Simulation summary

At the r2SCAN level, Al6CuLa (P4/mmm, No. 123) (remark: without LO-TO splitting) shows a highest-frequency Γ mode without LO–TO splitting of 431 cm^-1.

According to MACE-MPA-0 (machine-learned potential), BaAuBSe3 (C2/m) (at 6 GPa) (remark: without LO-TO splitting) has a highest-frequency Γ mode without LO–TO splitting of 721 cm^-1.

According to PBEsol, Mn6GaSn2Si3 (Cmmm) (at 16 GPa) (remark: without LO-TO splitting) has a highest-frequency Γ mode without LO–TO splitting of 416 cm^-1.

At the HSEsol level, SnRhMnTi (F-43m, No. 216) (remark: without LO-TO splitting) shows a highest-frequency Γ mode without LO–TO splitting of 270 cm^-1.

At the PET-OMAD-S (machine-learned potential) level, Tl2NaRhF6 (Fm-3m) (remark: without LO-TO splitting) shows a highest-frequency Γ mode without LO–TO splitting of 534 cm^-1.

At the r2SCAN level, Cu2ScLuO2Se2 (P4mm, No. 99) (remark: without LO-TO splitting) shows a highest-frequency Γ mode without LO–TO splitting of 561 cm^-1.

At the PBEsol level, Sn2GeSe3 (P3m1, No. 156) (+1.6% (11-20) biaxial strain, out-of-plane dimension fixed) (remark: without LO-TO splitting) shows a highest-frequency Γ mode without LO–TO splitting of 169 cm^-1.

At the PET-MAD-S 1.6+D3(BJ) (machine-learned potential) level, Te2As2S (R-3m, No. 166) (remark: without LO-TO splitting) shows a highest-frequency Γ mode without LO–TO splitting of 244 cm^-1.

According to r2SCAN, TaGaSe4 (P2/c, No. 13) (remark: without LO-TO splitting) has a highest-frequency Γ mode without LO–TO splitting of 276 cm^-1.

According to PBEsol, Ni2HfSi2 (I4/mmm, No. 139) (remark: without LO-TO splitting) has a highest-frequency Γ mode without LO–TO splitting of 520 cm^-1.

According to PET-OMat-S (machine-learned potential), SnMgCs2Te4 (I-42m, No. 121) (remark: without LO-TO splitting) has a highest-frequency Γ mode without LO–TO splitting of 239 cm^-1.

According to r²SCAN+D4, ordered CdS0.75Se0.25 (Pmm2, No. 25) (remark: without LO-TO splitting) has a highest-frequency Γ mode without LO–TO splitting of 292 cm^-1.

According to PBEsol, Ga6PAs4Sb (Pmm2, No. 25) (remark: without LO-TO splitting) has a highest-frequency Γ mode without LO–TO splitting of 341 cm^-1.

According to optB88-vdW, Ca2LiNTe (P4/mmm, No. 123) (remark: without LO-TO splitting) has a highest-frequency Γ mode without LO–TO splitting of 388 cm^-1.

At the PBEsol level, Li3MoO3F3 (R3) (at 3 GPa) (remark: without LO-TO splitting) shows a highest-frequency Γ mode without LO–TO splitting of 928 cm^-1.

At the HSE12 level, NbInO3 (R3m, No. 160) (remark: without LO-TO splitting) shows a highest-frequency Γ mode without LO–TO splitting of 647 cm^-1.

At the PBEsol level, ZnCuY2Sb2O2 (P-4m2, No. 115) (remark: without LO-TO splitting) shows a highest-frequency Γ mode without LO–TO splitting of 502 cm^-1.

At the r2SCAN level, InRhHf4 (P4/mmm, No. 123) (-2.4% biaxial strain parallel to (001)) (remark: without LO-TO splitting) shows a highest-frequency Γ mode without LO–TO splitting of 169 cm^-1.

At the MACE-MPA-0 (machine-learned potential) level, GaCuNiLa (R3m, No. 160) (remark: without LO-TO splitting) shows a highest-frequency Γ mode without LO–TO splitting of 203 cm^-1.

At the PBEsol level, AgZnScY (F-43m, No. 216) (remark: without LO-TO splitting) shows a highest-frequency Γ mode without LO–TO splitting of 179 cm^-1.

At the BEEF-vdW level, YRa2PO6 (Fm-3m, No. 225) (remark: without LO-TO splitting) shows a highest-frequency Γ mode without LO–TO splitting of 669 cm^-1.

According to PET-MAD-S 1.6 (machine-learned potential), LiRhTe2 (R-3m) (remark: without LO-TO splitting) has a highest-frequency Γ mode without LO–TO splitting of 205 cm^-1.

At the PBEsol level, Zn2RuLa3 (P4/mmm, No. 123) (-0.8% biaxial strain parallel to (001)) (remark: without LO-TO splitting) shows a highest-frequency Γ mode without LO–TO splitting of 133 cm^-1.

At the PBEsol level, FeIn3 (P42/mnm) (on the lattice of RuIn3) (remark: without LO-TO splitting) shows a highest-frequency Γ mode without LO–TO splitting of 209 cm^-1.